Computed values

We ran RPBE on W at a Σ = 19 (116)[11̄0] symmetric tilt GB in body-centred cubic Mo (one solute atom per 0.61 nm²) (remark: the same calculation in r2SCAN missed its lab check) and found that its segregation energy at the most stable site, relative to a substitutional site in bulk Mo (negative = favorable segregation) is 0.00 eV.